Simulation summary

[DFT-r2SCAN] WCrSi4 (space group P4/mmm): shear modulus μ = 199 GPa, Young's modulus = 460 GPa, Poisson's ratio = 0.16, theoretical density = 7.66 g/cm^3, B = 221 GPa, A^U = 0.13